DFT results

compound & space group & system & functional & remark & result \\
\hline
Ge₆HfPd₆ & P6/mmm & - & PBEsol & - & density of states within about 0.4 eV of the Fermi level 0.494 states/eV per atom \\
Co₃Ni₂Pt & I4₁/amd & (001) in-plane biaxial strain of -1.2% & r2SCAN & - & density of states within about 0.4 eV of the Fermi level 0.854 states/eV per atom; spin polarisation near the Fermi level -70.62 %; largest spin moment on one atom 1.960 μB \\
Zn3Ge & Pmmn & on the lattice of Cu3Ge & PBEsol & - & density of states within about 0.4 eV of the Fermi level 0.277 states/eV per atom \\
Cr₃NNi & P4̄m2 & cell parameters taken from Cr₃PtN & OFR2 & - & density of states within about 0.4 eV of the Fermi level 0.924 states/eV per atom; largest spin moment on one atom 2.560 μB \\
LuSe₅ & Cmcm & (010) in-plane biaxial strain of +3% & optB88-vdW & - & density of states within about 0.4 eV of the Fermi level 0.582 states/eV per atom \\
Mo₃NbSe₇Te & P3m1 & - & GFN1-xTB (tight binding) & - & density of states within about 0.4 eV of the Fermi level 0.390 states/eV per atom \\
Ba₅Ga₅Sn & P6̄m2 & (0001) in-plane biaxial strain of +2.4% & r2SCAN+D3(BJ) & - & density of states within about 0.4 eV of the Fermi level 0.366 states/eV per atom; energy relative to the unstrained cell 6.599 meV/atom; mean in-plane stress, positive in tension 0.858 GPa \\
F₆HgKLiRb & P4/nmm & - & r2SCAN-L & - & density of states within about 0.4 eV of the Fermi level 0.458 states/eV per atom \\
Au₃F₇Fe & Cmmm & - & OFR2 & - & density of states within about 0.4 eV of the Fermi level 0.361 states/eV per atom; spin polarisation near the Fermi level -15.90 %; largest spin moment on one atom 4.137 μB \\
CdCu₃MgSn & P6₃mc & - & PBEsol & - & density of states within about 0.4 eV of the Fermi level 0.227 states/eV per atom \\
As₂CuLaNaNi & P6̄m2 & (0001) in-plane biaxial strain of -1.6% & r2SCAN+SOC & - & density of states within about 0.4 eV of the Fermi level 0.455 states/eV per atom \\
Ag₃NbPdPt & P1 & - & LDA & - & density of states within about 0.4 eV of the Fermi level 0.618 states/eV per atom \\
Y8C2BiAs3 & Amm2 & - & HSE06 & - & density of states within about 0.4 eV of the Fermi level 0.599 states/eV per atom \\
In₂Pt & I4/mcm & - & r2SCAN+rVV10 & - & density of states within about 0.4 eV of the Fermi level 0.381 states/eV per atom \\
Ag₃BaGa₄PdSr & I2₁2₁2₁ & - & N12 & - & density of states within about 0.4 eV of the Fermi level 0.548 states/eV per atom \\
Co₅MoNb₆ & Immm & - & LDA & - & density of states within about 0.4 eV of the Fermi level 1.304 states/eV per atom; spin polarisation near the Fermi level -2.41 %; largest spin moment on one atom 1.022 μB \\
Al₃As₂B₃Sb₄ & P3m1 & (0001) in-plane biaxial strain of -0.8% & PBEsol & - & density of states within about 0.4 eV of the Fermi level 0.160 states/eV per atom; energy relative to the unstrained cell 0.900 meV/atom; mean in-plane stress, positive in tension -0.726 GPa \\
MnS₄Sn & P2/m & magnetic ordering: ferromagnetic & MS2 & - & density of states within about 0.4 eV of the Fermi level 0.100 states/eV per atom; spin polarisation near the Fermi level 0.81 %; largest spin moment on one atom 2.974 μB \\
AgAu₈Sn₂ & C2/m & - & BLYP & - & density of states within about 0.4 eV of the Fermi level 0.286 states/eV per atom \\
Cu₃Pb₃Se₅Te & P3m1 & cell parameters taken from Sn₃Pb₃Se₅Te & r2SCAN & - & density of states within about 0.4 eV of the Fermi level 0.572 states/eV per atom \\
AlAu₁₀InMn₂ & I4/mmm & AFM, alternating (101) planes & PBEsol & - & density of states within about 0.4 eV of the Fermi level 0.472 states/eV per atom; largest spin moment on one atom 3.978 μB; energy relative to the ferromagnetic start 48.95 meV per Mn atom \\
NbMnAl & P63/mmc & spins alternating (0001) planes & HISS & - & density of states within about 0.4 eV of the Fermi level 0.475 states/eV per atom; spin polarisation near the Fermi level 40.61 %; largest spin moment on one atom 4.373 μB \\
Co₄Mo₃Ni₅ & P4/mmm & - & LDA & - & density of states within about 0.4 eV of the Fermi level 1.288 states/eV per atom \\
Sb3AsP12 & R3m & - & rMS-RPBEl & - & density of states within about 0.4 eV of the Fermi level 0.185 states/eV per atom \\
BiLaS & P4/nmm & - & vdW-DF3-opt2 & doubtful & density of states within about 0.4 eV of the Fermi level 0.208 states/eV per atom \\
Sb3AsTe3 & R-3m & - & r2SCAN+D3(BJ) & doubtful & density of states within about 0.4 eV of the Fermi level 0.209 states/eV per atom \\
312 MAX phase C₂Hf₃Sn & - & cell parameters taken from Hf₃GaC₂ & PBEsol & - & density of states within about 0.4 eV of the Fermi level 0.233 states/eV per atom \\
R-phase NiTi & P3̄ & - & r2SCAN & - & density of states within about 0.4 eV of the Fermi level 1.079 states/eV per atom \\
Cu₂O₃Sr & Pmmn & under 10 GPa pressure & r2SCAN & - & density of states within about 0.4 eV of the Fermi level 0.290 states/eV per atom \\
Ag₂LiPt₉ & P3̄m1 & (0001) in-plane biaxial strain of -1.6% & r2SCAN & - & density of states within about 0.4 eV of the Fermi level 0.709 states/eV per atom; energy relative to the unstrained cell 9.416 meV/atom; mean in-plane stress, positive in tension -6.370 GPa \\
AsCo₃O₈ & R3̄m & - & r2SCAN-L & doubtful: the average over energy may be far from the value at the Fermi level itself, and can even change the other way & density of states within about 0.4 eV of the Fermi level 0.638 states/eV per atom \\
Ti6NbAl5 & Cmmm & +2.4% biaxial strain in the (010) plane & rMS-RPBEl & - & density of states within about 0.4 eV of the Fermi level 0.842 states/eV per atom \\